Computed values

bare Mo(110), reaction Ru(EtCp)2 → Ru(EtCp)* + EtCp* (Ru(EtCp)2 = bis(ethylcyclopentadienyl)ruthenium) at a full inhibitor layer of ethanol (bound by EtOH → C2H5O* + ½ H2; 5.9 per nm²), less one molecule per cell,, 1.54 nm² cell, gas at 10 Pa by transition-state theory on r2SCAN+rVV10 (remark: not checked against measurements; a product has no bond to the surface, and might desorb; a spectator ligand has slipped on or left its metal; from a constrained structure, not a true saddle; the product can fall back, so it assumes a further step that takes 1 s; the reference layer relaxed to a lower form; the top may be a constrained point on the way into the layer; with estimated vibrations) => log10 of the net turnover frequency in s⁻¹ at 150 °C, neglecting competing reactions -19.4, log10 of the net turnover frequency in s⁻¹ at 250 °C, neglecting competing reactions -18.1, log10 of the net turnover frequency in s⁻¹ at 350 °C, neglecting competing reactions -17.5
all-amorphous Al2O3-on-SiO2 stack, Al atom (bonded to 1 H at 1.62 Å and 4 O at 1.74 to 1.94 Å; bonded to the added H; 1.2 Å into the amorphous Al2O3 from the interface) at interstitial H (charge -1; 0.5 Å into the amorphous Al2O3 from the interface) in a stack by HSE06 ΔSCF (remark: atoms' shifts narrowly missed their lab check; one small model of the interface; includes a wider rearrangement of the stack; the frozen core made Al's shifts 12% off in test molecules) => XPS binding-energy shift of Al 2p from the same atom's defect-free value -1.02 eV
an As dangling bond (backed by one As, one Ga and one In) with O in place of the As near the interface of Al2O3 on As-terminated In0.5Ga0.5As(001), 0.9 Å into the In0.5Ga0.5As from interface 1, the upper As-terminated (001) face of In0.5Ga0.5As against Al2O3 by HSE06 (remark: one site in one model; the defect moves or rebonds away from this site; its depth differs with its charge) => total spin magnetic moment (q = +2) 0.00 μ_B, shortest bond length of the O atom, to As, charge state +2 1.926 Å, Q(O) from IAO analysis, charge state +2 -0.72 e
zircon-type HfSiO4, B substituting for Hf (BHf) by DD-RSH-CAM => nearest-neighbor B-O distance (charge state 0) 1.36 Å, magnitude of the B displacement from its lattice site for defect charge 0 1.44 Å, nearest-neighbor B-O distance (charge state -1) 1.36 Å, magnitude of the B displacement from its lattice site for defect charge -1 1.44 Å
gaseous SnH3(SiMe3), name: trihydrido(trimethylsilyl)tin by binary-encounter-Bethe (BEB) theory on Hartree-Fock orbitals with an ωB97M-V threshold (remark: not checked against measurements) => maximum total EI cross section 17.1 Å², electron energy at which the ionization cross section peaks 65 eV
non-crystalline HfO2 with 6.7 surface OH groups per square nanometer, reaction HfCl4 → HfCl3* + Cl* at a full inhibitor layer of methanesulfonic acid (bound by MeSO3H + OH* → CH3SO3* + H2O; 4.2 per nm²), less one molecule per cell,, 1.19 nm² cell, gas at 10 Pa by transition-state theory on HSE06-D3(BJ)//r2SCAN+rVV10 (remark: not checked against measurements; one patch of a glass that a learned potential made; other bonds change too; the product can fall back, so it assumes a further step that takes 1 s; the reference layer relaxed to a lower form; with estimated vibrations) => log10 of the net turnover frequency in s⁻¹ at 150 °C, neglecting competing reactions -8.5, log10 of the net turnover frequency in s⁻¹ at 250 °C, neglecting competing reactions -7.8, log10 of the net turnover frequency in s⁻¹ at 350 °C, neglecting competing reactions -8.7
a-InGaZnO (In:Ga:Zn = 4:1:1), In atom (bonded to 6 O; 2.11 Å from the defect) at an O vacancy (charge +2; the missing O was bonded to 3 In and 1 Ga; nearest metals Ga at 1.6 Å, In at 2.1 Å, In at 2.5 Å, In at 2.8 Å and In at 3.3 Å) by r2SCAN (remark: not checked against measurements; a learned potential made the glass; without the cell's charged background, about 0.2 eV higher per unit of positive charge; with the core hole its sign may differ) => initial-state indium 1s core-electron binding energy minus its mean value in the film without defects 0.40 eV, initial-state In 1s core-level shift (CLS) from the same atom's binding energy in the pristine structure -0.18 eV
InMe3 adsorbed on amorphous Al2O3 with 7.2 OH per nm², coverage 0.90 per nm², reacted: split into InC2H6 (on O) and CH3 (on Al), 1 In-C bond opened by rev-vdW-DF2//r2SCAN+rVV10 (remark: not checked against measurements; one small patch, and a learned potential made the glass; the surface is metastable, as it has a lower form; other products may be lower) => E_ads for reactive adsorption from the gas phase (negative if exothermic) -1.13 eV
gas-phase dissociative electron attachment e⁻ + HfEt(NMe2)2 → Hf(NMe2)2 + C2H5⁻ by ωB97M-V//ωB97X-D3(BJ) (remark: not checked against measurements) => thermochemical threshold E_th(0 K) 2.89 eV
ligand dissociation Rh(CH3C(O)CHC(CH2)O)(CO)2* → Rh(CO)2* + CH3C(O)CHC(CH2)O* on the (211) facet of Rh by r2SCAN+rVV10//rev-vdW-DF2 (remark: this method puts whole depositions too far uphill; the slab's lower magnetic state isn't used) => surface reaction energy ΔE, each adsorbate in its own cell -0.25 eV
Σ3 (110) twist grain boundary in fluorite NiSi2 by PBEsol (remark: not checked against measurements) => interfacial energy of the grain boundary 0.552 J/m^2
wurtzite GaN (P63mc), Cd on Ga's site, net spin 1 μB at charge 0 and 0 μB at charge -1 by r2SCAN (remark: such values missed their lab check) => Franck–Condon energy E_FC in final charge state 0, from the ground-state geometry of initial charge state -1 0.19 eV, Huang–Rhys factor in charge state 0, starting from the geometry of charge state -1 2.9, effective vibrational energy ħΩ of the charge 0 state along the 0/-1 configuration coordinate 31 meV, Franck–Condon energy E_FC in final charge state -1, from the ground-state geometry of initial charge state 0 0.21 eV, Huang–Rhys factor in charge state -1, starting from the geometry of charge state 0 3.3, effective vibrational energy ħΩ of the charge -1 state along the 0/-1 configuration coordinate 39 meV
SiH2I2/Ge(100)-p(2×2), clean surface with buckled dimers, coverage 0.78 per nm², reacted: split into SiH2I (on Ge) and I (on Ge), 1 I-Si bond opened by r2SCAN+rVV10 => Bader net charge of the original adsorbate -0.28 e, shift in the local vacuum level above the surface upon adsorption -0.10 eV
amorphous In-Ga-Zn oxide (In:Ga:Zn = 1:1:4), Zn atom (neighbours O at 1.97, 2.01 and 2.02 Å; H at 1.62 Å; nearest metal Zn at 2.82 Å; 1.62 Å from the defect) at an O vacancy holding two H (charge 0; as two H on metals; the missing O was bonded to 1 In and 3 Zn; nearest metals Zn at 1.9 Å, Zn at 2.1 Å, Zn at 2.3 Å, In at 2.6 Å and Zn at 3.1 Å) by HSE06 on r2SCAN geometries (remark: such values missed their lab check; a learned potential made the glass; the sign means little, as η is near 1) => ⁶⁷Zn quadrupolar coupling constant C_Q 10.7 MHz, EFG asymmetry parameter η 0.96
amorphous Ga2O3, Ga atom (bonded to 4 O; to 5 O without the defect; 3.85 Å from the defect) at an O vacancy (charge 0; the missing O was bonded to 3 Ga; nearest metals Ga at 1.5 Å, Ga at 1.6 Å, Ga at 2.5 Å, Ga at 3.3 Å and Ga at 3.3 Å) by r2SCAN (remark: not checked against measurements; a learned potential made the glass; with the core hole its sign may differ) => initial-state gallium 1s core-electron binding energy minus its mean value in the film without defects 0.29 eV, initial-state Ga 1s core-level shift (CLS) from the same atom's binding energy in the pristine structure 0.17 eV
MgO, C substituting for O (CO), charge 0, spin 1, about D3d symmetry, nucleus: O with 6 Mg at 2.08 to 2.11 Å, 3.03 Å from the atom with the most spin, mean of 6 alike by HSE06 => smallest-magnitude principal value of the ¹⁷O hyperfine tensor 0.23 MHz, ¹⁷O A-tensor eigenvalue of intermediate magnitude 0.36 MHz, largest-magnitude principal value of the ¹⁷O hyperfine tensor -2.71 MHz, core-polarisation term of the isotropic ¹⁷O HFCC 0.60 MHz
vacancy-compensated Al-doped Pca2₁ ZrO2, Al on 6.25% of cation sites and vacancies on 1.56% of O sites, stress-free, one quasi-random Zr30Al2O63 cell, uniform polarization reversal with oxygen crossing the cation planes, through Pbcm by r2SCAN+rVV10 => mean displacement of the anion sublattice relative to the cation sublattice 0.782 Å, path-averaged dynamical charge of the anion -2.01 e
the aqueous cleavage of the Si-N bond of Si(NH2)-NH at a corner of the cage Si4(NH)6, whose other corners bear H (a cluster model of silicon nitride) by HF with H3O⁺, 3 further explicit waters, etchant at 1 mol/L, its parts already together, direct path with no adduct by r2SCAN-D4/SMD//B3LYP-D4 (remark: this method missed its lab check; ωB97M-V's Si-N barriers are far below those from measured etch rates) => Gibbs free energy of activation ΔG‡ at 25 °C for the greatest climb from the reactants or any previously reached minimum 11.3 kJ/mol, lg(k/s⁻¹) per bond from Eyring theory at 25 °C and c(preassociated etchant) = 1 mol/L 10.8
gas-phase reaction SiMe3(NMe2) → SiHMe3 + MeN=CH2 by CCSD(T)//PBE0-D3(BJ) (remark: not checked against measurements) => reaction enthalpy at 298 K 144.8 kJ/mol
Σ5 (001) twist grain boundary in rock-salt TiN by r2SCAN => min. N-N interatomic distance, d_min 2.70 Å, smallest distance between an nitrogen atom and any titanium atom 1.93 Å, min. Ti-Ti interatomic distance, d_min 2.76 Å
AlF3 + AlH(CH3)2 → AlHF2 + Al(CH3)2F (gas-phase ligand exchange) by ωB97X-D3(BJ) => r_Al–H (new bond in product 1) 1.56 Å, Mayer bond order of the new Al-H bond in the first product 0.97, partial atomic charge (Hirshfeld) on Al in product 1 0.72 e, length of the newly formed Al–F bond in the second product 1.67 Å, Al–F Mayer bond order in the second product (new bond) 1.06, net charge on Al in the second product from Hirshfeld population analysis 0.65 e
second intermediate in the aqueous cleavage of the Si-N bond of Si(OH)3-NH2 (a cluster model of silicon nitride) by water, 6 further explicit waters, in pure water, associative path; at this point: adduct by B3LYP-D4/C-PCM => silicon–nitrogen separation along the bond to the leaving group 1.942 Å
gas-phase reaction WOF4 + SiH4 → W(O)HF3 + SiH3F by ωB97M-V//PBE0-D3(BJ) (remark: not checked against measurements) => reaction enthalpy at 298 K 8.0 kJ/mol, ΔG (298 K, 1 bar) -1 kJ/mol, ΔG (500 K, 1 bar) -7 kJ/mol, ΔG (700 K, 1 bar) -12 kJ/mol
gas-phase electron-impact dissociative ionization RhCl3 + e⁻ → Cl⁺ + RhCl2 + 2e⁻ by ωB97M-V//ωB97X-D3(BJ) (remark: not checked against measurements; a ground state's spin is unsure) => thermochemical threshold E_th(0 K) 14.93 eV